formula & symmetry & method & energy difference ΔE with respect to the Pm phase [meV atom⁻¹] \\
\hline
ordered Si0.5Sn0.5 & P6_3mc & PBE & -10.16 \\